BaBeSiO4 [Cm] | DFT-r2SCAN | hole effective mass along [010]: 1.0 m_0 | effective hole mass along a direction 7° from the a axis: 2.3 m_0 | mh* (7° from c*): 18 m_0
PaHBr2 [R3m] | r2SCAN+rVV10 | spin polarisation of the current: 100 %
Bi3GaS6 [Cmc21] | r2SCAN+rVV10 | shear modulus G: 20.1 GPa | Young's modulus: 54.4 GPa | Poisson's ratio (μ): 0.35 | theoretical density: 6.05 g/cc | bulk modulus under hydrostatic loading: 59.9 GPa | universal elastic anisotropy index: 0.32
monoclinic Y₃PdSi₃ [C2/m] | DFT-r2SCAN | bare Drude plasma energy: 2.32 eV | unscreened plasma energy (minimum over polarisation directions): 2.02 eV | lowest bulk plasmon energy: 15.02 eV | solar absorptivity of the opaque material: 52 % | luminous transmittance of a 10 nm thick film: 30 % | spectral width of the indefinite-permittivity range: 0.00 eV
orthorhombic CrCoP₂ [Pmc2₁] | DFT-r2SCAN | mean Bader atomic volume of chromium: 9.2 Å^3 | mean Bader atomic volume of cobalt: 9.8 Å^3 | mean Bader atomic volume of phosphorus: 14.5 Å^3
BaAu4Sn4 [C2/m] | DFT-r2SCAN | bare Drude plasma energy: 4.30 eV | unscreened plasma energy (minimum over polarisation directions): 3.33 eV | lowest bulk plasmon energy: 10.91 eV | plasmonic quality factor −ε1/ε2 at 633 nm: 0.49 | solar absorptivity of the opaque material: 35 % | luminous transmittance of a 10 nm thick film: 27 %
YPtSn [Pnma] | DFT-r2SCAN | plasma energy ħω_p: 3.85 eV | rms electron group velocity at EF: 5.38 ×10⁵ m/s | figure of merit ρ0λ: 19.1 ×10⁻¹⁶ Ω m² | minimum plasma energy ħω_p: 3.20 eV | largest principal value of ωp: 4.72 eV | ρλ along the most favorable axis: 12.3 ×10⁻¹⁶ Ω m²
monoclinic WP₃O₉ [Cc] | r2SCAN+U | elastic constant C11: 99.1 GPa | elastic constant C12: 38.1 GPa | elastic constant C13: 24.0 GPa | elastic constant C22: 105 GPa | elastic constant C23: 45.7 GPa | elastic constant C33: 64.5 GPa
monoclinic Tl₃Pm₂AcTe₆ [C2/m] | r2SCAN+rVV10 | mh* (4° from c*): 0.22 m_0 | hole mass transverse to that direction: 0.27 m_0
triclinic C₁₈H₁₈N₂ [P1̄] | r2SCAN+rVV10 shifted to the HSE06 gap | refractive index (589 nm, 44° from c): 1.63 | principal refractive index at 589 nm (30° from a): 1.85 | refractive index for 589 nm light polarised at an angle of 49° to the b-axis: 2.17
Zr2Nb3Ga4 [P21/c] | DFT-r2SCAN | elastic constant C46: 0.2 GPa
AgBS2 [I-42d] | r2SCAN+SOC | r²SCAN energy gap with spin-orbit interaction: 2.33 eV